r2SCAN+rVV10 gives the (100) surface of B1 holmium monotelluride a WF of 3.3 eV.

r2SCAN predicts that the (301) surface of Ga2 Na1 Pt4 (P4_2/mnm, tetragonal) has a WF of 4.2 eV.

r2SCAN+rVV10 predicts that the (100) surface of Ge1 Pd1 Te4 (P2/m, monoclinic) has a WF of 4.9 eV.

r2SCAN gives the (11-20) surface of Hf3OsCu2 (P-3m1) a WF of 4.1 eV.